First-principles data

formula, symmetry, functional, volume [Å³ per atom]
KAgThS₃, Cmcm, r²SCAN+rVV10, 25.6
Mn₃GeO₄, Pmn2₁, r²SCAN+U, 13.8